Calculated properties

CrVP2O8 (space group #1) by r2SCAN+U => μ_0M 0.028 T
ZnFe6Ge (space group #187) by r²SCAN => μ_0M 1.81 T, P(E_F) -15 %
BiRhLa3 (space group #63) by r2SCAN+rVV10 => μ_0M 0.047 T, P(E_F) 18 %
full-Heusler AlCrCo2 by r²SCAN => μ_0M 0.77 T, P(E_F) 97 %; vs measured: saturation moment per atom 0.388 μB (ground state)
Pu2P3N7 (space group P21212) by r²SCAN => μ_0M 0.81 T
CoNi5 (space group P4/mmm) by r²SCAN => μ_0M 1.01 T, P(E_F) -73 %
CoPt3 (space group Cmmm) by r²SCAN => μ_0M 0.62 T, P(E_F) -1 %; vs measured: CoPt3 (Pm-3m): saturation magnetisation 0.377 T
Ni4B2S6O25 (space group #147) by r2SCAN+U => μ_0M 0.23 T